DFT results

Within transition-state theory on rev-vdW-DF2//r²SCAN+rVV10, the reaction [CH3O3S]* + MoO2Cl2 → Cl* + [CH3O3S]MoO2Cl* at a full inhibitor layer of methanesulfonic acid (bound by MeSO3H → CH3SO3* + ½ H2; 5.6 per nm²) on bare (100) face of TiN (supercell area 1.78 nm², p_gas = 10 Pa) (remark: not checked against measurements; from a constrained structure, not a true saddle; its electronic state is in doubt; the final products' energy is unknown; with estimated vibrations) is found to have a log10(r_net / s⁻¹) per site at 250 °C, competing reactions neglected of -44.2, a log10(r_net / s⁻¹) per site at 400 °C, competing reactions neglected of -34.8 and a log10(r_net / s⁻¹) per site at 550 °C, competing reactions neglected of -28.8.